DFT results

SnZnS2 in R3m
functional: rev-vdW-DF2
ΔH_f: -0.6 eV atom⁻¹

Li3Ag2AuAt6 in P31m
functional: r2SCAN+rVV10
remark: doubtful: it includes the strain energy of another functional's geometry
ΔH_f: -0.7 eV atom⁻¹